Computed values

Within ωB97M-V//r2SCAN+rVV10, the reaction O-[C5H13O2Si]* + Ru(EtCp)(dmpd) → O-Ru(EtCp)* + [C5H13O2Si]dmpd (Ru(EtCp)(dmpd) = (2,4-dimethylpentadienyl)(ethylcyclopentadienyl)ruthenium) at a full inhibitor layer of trimethoxy(propyl)silane (bound by Si(nPr)(OMe)3 + H* → SiC5H13O2* + CH4O; 2.8 per nm²), less one molecule per cell, on amorphous SiO2 with 4.1 OH/nm² (1.45 nm² cell) (remark: not checked against measurements; a higher saddle may lie on the way; from a constrained structure, not a true saddle; one patch of a glass that a learned potential made; the slab has a lower form) is found to have an ETS relative to the separated reactants of 1.95 eV and an energy barrier with respect to the adsorbed state of 3.01 eV. The reaction SiH3(NSi2H6) → SiH2(NSi2H6)* + H* at a full inhibitor layer of aniline (bound by aniline → C6H6N* + ½ H2; 2.0 per nm²) on bare W(110) (1.48 nm² cell) was studied in optB88-vdW//r2SCAN+rVV10 (remark: not checked against measurements; from a constrained structure, not a true saddle), where its ETS relative to the separated reactants equals -3.29 eV and its ΔETS = ETS(with inhibitor) − ETS(without inhibitor), best site on each surface equals 2.08 eV. Within ωB97M-V//r2SCAN+rVV10, the reaction NH3(g) → NH2* + H* (dissociative adsorption; NH2 goes to the Ga atom and H to the N atom) at two bonded surface atoms (bare Ga and bare N) on clean Al0.5Ga0.5N(10-10) (1.27 nm² cell) (remark: r2SCAN+rVV10 missed its lab check on barriers; one random arrangement of the alloy) is found to have an ETS relative to separated reactants of -0.69 eV and a reverse barrier height Eb,rev of 1.43 eV. Within rev-vdW-DF2//r2SCAN+rVV10, the reaction [C6H6N]* + Mo(NtBu)2(NMe2)2 → NMe2* + [C6H6N]Mo(NtBu)2(NMe2) (Mo(NtBu)2(NMe2)2 = bis(tert-butylimido)bis(dimethylamido)molybdenum) at a full inhibitor layer of aniline (bound by aniline → C6H6N* + ½ H2; 4.5 per nm²) on bare TiN(100) slab (1.78 nm² cell) (remark: not checked against measurements; from a constrained structure, not a true saddle) is found to have an ETS relative to the separated reactants of 5.60 eV. The reaction MoOCl4* + H2 → MoHOCl3* + HCl on amorphous Al2O3 with 7.2 OH per nm², carrying the product of MoCl5 → MoCl4* + Cl* (with one of the surface's O pulled off it and onto the Mo in the product's settled form, so that the unit has no bond to the surface) (1.11 nm² cell) was studied in ωB97M-V//r2SCAN+rVV10 (remark: not checked against measurements; one patch of a glass that a learned potential made; the precursor's own reaction is doubtful; the slab has a lower form), where its ETS relative to the separated reactants equals 1.09 eV, its energy change of reaction from isolated reactants to adsorbed products equals 0.86 eV, its reaction energy between isolated reactants and isolated products equals 1.14 eV and its byproduct desorption energy, E_des equals 0.28 eV. The reaction Si-O + H2O → Si-OH + H-O of one molecule with one Si-O bond in Zn2SiO4 glass (lowest found in a search over such bonds) was studied in r2SCAN on r2SCAN+rVV10 geometries (remark: barely checked against measurements; a learned potential made the glass; probably about 0.2 eV too low, to judge by coupled cluster on molecules; the search is unsure in glasses with a metal; the molecule may have easier ways to react), where its reaction barrier measured from the free molecule and the empty glass equals -0.04 eV. The reaction C4H10O3P* + H2 → BuPO3H2 + H* at a full inhibitor layer of butylphosphonic acid (bound by BuPO3H2 → PC4H10O3* + ½ H2; 5.7 per nm²) on bare Ru(0001) (1.57 nm² cell) was studied in RPBE//r2SCAN+rVV10 (remark: r2SCAN+rVV10 missed its lab check on layers' densities and losses), where its ETS relative to the separated reactants equals 1.16 eV, its energy change of reaction from isolated reactants to adsorbed products equals 0.87 eV and its overall reaction energy, separated reactants to separated products (annealed surface) equals -2.47 eV. Within rev-vdW-DF2 on r2SCAN+rVV10 geometries, the reaction Si-O + HCl → Si-Cl + H-O of one molecule with one Si-O bond in Si22C22O33H66 supercell representing low-k OSG (SiCOH) with one terminal methyl per Si (at one 1.65 Å bond picked for a low product, with the attacked Si bonded to 3 O and 1 C, and the leaving O to 2 Si at an angle of 128° to the bond) (remark: barely checked against measurements; the glass is a bond-switching model; probably about 0.2 eV too low, to judge by coupled cluster on molecules) is found to have a reaction barrier measured from the free molecule and the empty glass of 1.00 eV and an energy barrier relative to the most stable pre-reaction complex at the bond of 1.16 eV. The reaction O-H* + MoCl5 → O-MoCl4* + HCl at a full inhibitor layer of butanethiol (bound by BuSH + OH* → C4H9S* + H2O; 4.1 per nm²), less one molecule per cell, on amorphous MoO3 with 4.1 OH/nm² (model of the native oxide on Mo) (1.46 nm² cell) was studied in HSE06-D3(BJ)//r2SCAN+rVV10 (remark: not checked against measurements; from a constrained structure, not a true saddle; one patch of a glass that a learned potential made; the products lie above the transition state), where its ETS relative to the separated reactants equals -0.05 eV and its ΔETS = ETS(with inhibitor) − ETS(without inhibitor), best site on each surface equals 0.07 eV. Within r2SCAN+rVV10, the reaction N-H* + SiHCl3 → N-SiCl3* + H2 on amorphous Si3N4 with 4.3 NH2 and 4.3 NH per nm² (1.16 nm² cell) (remark: this method missed its lab check on barriers; its edge-sharing tetrahedra may be unusually reactive; one patch of a glass that a learned potential made; other bonds change too; the slab has a lower form) is found to have an ETS relative to the separated reactants of 0.00 eV. Within optB88-vdW//r2SCAN+rVV10, the reaction HfCl4 → HfCl3* + Cl* at a full inhibitor layer of (dimethylamino)trimethylsilane (bound by SiMe3(NMe2) → SiC5H14N* + ½ H2; 0.9 per nm²) on NiSi(010) without adsorbates, in the Pnma convention that takes b as the shortest axis (1.13 nm² cell) (remark: not checked against measurements; the slab has a lower form) is found to have an ETS relative to the separated reactants of -1.07 eV, an energy barrier with respect to the adsorbed state of 0.41 eV, a ΔETS = ETS(with inhibitor) − ETS(without inhibitor), best site on each surface of 0.19 eV and an energy change of reaction from isolated reactants to adsorbed products of -1.46 eV. Within optB88-vdW//r2SCAN+rVV10, the reaction O-H* + MoCl5 → O-MoCl4* + HCl at a full inhibitor layer of butylphosphonic acid (bound by BuPO3H2 + OH* → PC4H10O3* + H2O; 3.3 per nm²), less one molecule per cell, on amorphous HfO2 with 6.7 OH/nm² (1.19 nm² cell) (remark: not checked against measurements; from a constrained structure, not a true saddle; one patch of a glass that a learned potential made) is found to have an ETS relative to the separated reactants of -0.92 eV, an energy barrier with respect to the adsorbed state of 0.57 eV and a ΔETS = ETS(with inhibitor) − ETS(without inhibitor), best site on each surface of 0.97 eV. The reaction MoO2Cl2 → MoO2Cl* + Cl* at a full inhibitor layer of pyrrole (bound by pyrrole → C4H4N* + ½ H2; 4.6 per nm²), less one molecule per cell, on clean molybdenum (110) surface (1.54 nm² cell) was studied in r2SCAN+rVV10 (remark: not checked against measurements; from a constrained structure, not a true saddle; the inhibitors move aside, over an unknown barrier), where its ETS relative to the separated reactants equals -2.37 eV and its energy barrier with respect to the adsorbed state equals 2.15 eV. The reaction MoCl5 → MoCl4* + Cl* at a full inhibitor layer of ethanol (bound by EtOH → C2H5O* + ½ H2; 4.7 per nm²) on clean copper (111) surface (1.48 nm² cell) was studied in optB88-vdW//r2SCAN+rVV10 (remark: not checked against measurements; an unconfirmed saddle; the inhibitors move aside, over an unknown barrier), where its ETS relative to the separated reactants equals -1.86 eV, its energy barrier with respect to the adsorbed state equals 0.43 eV and its ΔETS = ETS(with inhibitor) − ETS(without inhibitor), best site on each surface equals 0.58 eV. Within optB88-vdW//r2SCAN+rVV10, the reaction Ru(EtCp)2 → C14H17Ru* + H* (by C-H scission; Ru(EtCp)2 = bis(ethylcyclopentadienyl)ruthenium) on bare WC(0001), ending in W (0.88 nm² cell) (remark: r2SCAN+rVV10 missed its lab check on barriers; crowded by its periodic images) is found to have an ETS relative to the separated reactants of -2.39 eV. Within r2SCAN+rVV10, the reaction Si-H* + Ru(EtCp)(dmpd) → Si-Ru(dmpd)* + EtCpH (with further changes of bonds; Ru(EtCp)(dmpd) = (2,4-dimethylpentadienyl)(ethylcyclopentadienyl)ruthenium) on Si(100) (2×1) reconstructed surface with every dimer atom capped by one H (1.18 nm² cell) (remark: this method missed its lab check on barriers; a lower path may exist; the saddle covers only part of the step) is found to have an ETS relative to the separated reactants of 1.03 eV.